DFT results

Task: estimate the rMS-RPBEl result for rhombohedral Al2Mo3W2 in R-3m, rhombohedral.
Answer: theoretical energy gap 0.00 eV

Task: estimate the vdW-DF2 result for a Mg dopant on a Zn site in tetragonal Ba4AgZn in P4/mmm, tetragonal (substituted fraction x = 1/4).
Answer: average DOS within approximately ±0.4 eV of the Fermi level 1.108 states/eV per atom

Q: What does HSE06 hybrid DFT give for a neutral vacancy on the S sublattice (site 3 of 5) in trigonal MgZn5S5Se in P3m1, trigonal (supercell of 36 atoms)?
A: The theoretical largest gap near E_F is 2.580 eV and the theoretical ε(lowest unoccupied) − ε(highest occupied) is 2.580 eV.

Q: What does r2SCAN meta-GGA give for a Ge dopant on a Ga site (site 4 of 6) in monoclinic Ga6N3As2Sb in Cm, monoclinic (substituted fraction x = 1/18)?
A: The average DOS within approximately ±0.4 eV of the Fermi level is 0.036 states/eV per atom.